DFT results

* RuPtNi$_2$Al$_4$ [P4mm], neutral point defect $\mathrm{V_{Ru}}$, 32-atom host supercell, chemical potentials taken from the elemental phases: MS0 (remark: doubtful: it includes the strain energy of another functional's geometry) E$_f$ 2.32 eV
* V$_7$Cr [I4/mmm]: hybrid DFT (HSE06) calculated electronic band gap 0.00 eV
* SrV$_3$O$_7$ [Pmmn], point defect $\mathrm{Sn_{V}}$ (10-fold site), 1/12 substitution: DFT (r2SCAN) M$_{tot}$ per cell 11 μB, maximum spin magnetic moment on a single atom 0.780 μB
* AgRh3Ni5 [Fmm2]: hybrid DFT (HSE06) magnetization M 0.86 Bohr magnetons per atom
* Nb$_4$GaC$_2$P [P$\bar{6}$m2], neutral point defect $\mathrm{V_{P}}$, 32-atom host supercell, chemical potentials taken from the elemental phases: DFT (r2SCAN) E$_f$ 2.84 eV
* Ti$_5$Te$_4$ [I4/m], point defect $\mathrm{Zn_{Ti}}$ (12-fold site), 1/15 substitution: DFT (r2SCAN) unit-cell parameter a 10.14 Å, unit cell dimension c 3.809 Å, average distance from the dopant site to its 12 nearest neighbors 2.908 Å, relative change in volume per atom 0.208 %
* Ca5MgS6 [C2/m], (010) surface, 5.9 Å film: hybrid DFT (HSE06) γ$_{surf}$ 1.02 J m⁻²
* La$_6$CN$_2$ [P$\bar{1}$], (100) surface, slab thickness = 10.7 Å: DFT (PBEsol) calculated electronic band gap 0.00 eV
* Ti$_2$CoZn [P4/mmm], (110) surface, slab thickness = 10.6 Å: r2SCAN+rVV10 work function 4.36 eV
* rhombohedral Ni$_3$Se$_2$, (10$\bar{1}$0) surface, slab thickness = 5.1 Å: MS1 D(E) averaged from about 0.2 eV below to about 0.2 eV above E$_F$ 0.797 states/eV per atom
* MgCdZnSe$_2$S [C2]: DFT (r2SCAN) hole effective mass (harmonic mean over directions) 0.425 m_0
* HfZrTaSe$_6$, neutral point defect $\mathrm{Ta_{Hf}}$ in a sheet, simulation box of 36 atoms: r2SCAN-L D(E) averaged from about 0.4 eV below to about 0.4 eV above E$_F$ 0.365 states/eV per atom
* Ag$_2$CuSn [P4/mmm], neutral point defect $\mathrm{Cu_{Sn}}$, simulation box of 32 atoms: r2SCAN+SOC D(E) averaged from about 0.4 eV below to about 0.4 eV above E$_F$ 0.275 states/eV per atom
* Mg3HgTe4 [P-43m]: PET-OMat-S (machine-learned potential) B$_0$ 34 GPa
* Ba2RhAgN [P4/mmm]: LAK volume per atom 26.9 Å³ per atom
* FeCo$_4$Ga$_3$ [P4/mmm], point defect $\mathrm{Ni_{Fe}}$, 1/4 substitution: DFT (r2SCAN) substitution energy E$_{sub}$ 0.85 eV